monoclinic Pd7Ni3 in C2/m, #12
functional: EAM (force field)
average volume per atom: 13.8 A^3/atom

tetragonal MgZnSiAl2 in I4mm, #107, uniaxial strain ∥ [110]: +3%
functional: r2SCAN+D4
average volume per atom: 17.6 A^3/atom